Calculated properties

Crystal  Space group  Case  Method  Average nearest-neighbor distance [Å]  Film thickness (nucleus to nucleus) [Å]  Minimum interatomic distance [Å]
ZrTiN2  P4/mmm  (110) surface, 4.4 Å film  DFT (PBE)  2.122  2.265  2.070